DFT results

MnPdAu4Ni6 in Pmm2
functional: r2SCAN
remark: doubtful: it includes the strain energy of another functional's geometry
enthalpy of formation: 0.08 eV/atom

In2N4ScY in P4mm, tetragonal
functional: LDA
remark: doubtful: it includes the strain energy of another functional's geometry
enthalpy of formation: -1.11 eV/atom

CaIn4Ti2 in I4/mmm, tetragonal
functional: PET-OMat-S (machine-learned potential)
enthalpy of formation: -0.24 eV/atom

Ag2Au2Mg3 in R-3m, rhombohedral
functional: PET-MAD-S 1.6 (machine-learned potential)
enthalpy of formation: -0.39 eV/atom

C4NbSiTa2 in P3m1, trigonal
functional: PET-MAD-S 1.6 (machine-learned potential)
enthalpy of formation: -0.10 eV/atom

Cd2Zn3Hg3S2Te6 in C2
functional: SevenNet-0 (machine-learned potential)
enthalpy of formation: -0.39 eV/atom

ordered CdSe0.4S0.2Te0.4 in Imm2, orthorhombic
functional: HSE06
enthalpy of formation: -0.67 eV/atom

Hf6MnAsP in P-6
functional: MS-B86bl
remark: doubtful: it includes the strain energy of another functional's geometry
enthalpy of formation: -0.64 eV/atom

SrGaSb in Pnma
functional: PBEsol
enthalpy of formation: -0.67 eV/atom

CoF6MgNa2 in R3, rhombohedral
functional: PBEsol
enthalpy of formation: -2.64 eV/atom

Ca2MgSbBi in Cmc21
functional: PET-OMat-S+D3(BJ) (machine-learned potential)
enthalpy of formation: -0.82 eV/atom

ordered Mg0.25Zn0.5Cd0.25O in Pmmm, orthorhombic
functional: MS-B86bl
enthalpy of formation: -1.40 eV/atom

AsCaZn in C2/m, monoclinic
functional: HSE06
remark: doubtful: it includes the strain energy of another functional's geometry
enthalpy of formation: -0.85 eV/atom

ordered Si0.625Ge0.375N2 in P-1, triclinic
functional: PBEsol
remark: doubtful: two programs disagree under PBEsol
enthalpy of formation: -0.41 eV/atom

Ca4CdAg3 in Im-3m
functional: PBEsol
enthalpy of formation: -0.29 eV/atom

Ba2NSbZn in P2_1/m, monoclinic
functional: r2SCAN
enthalpy of formation: -0.92 eV/atom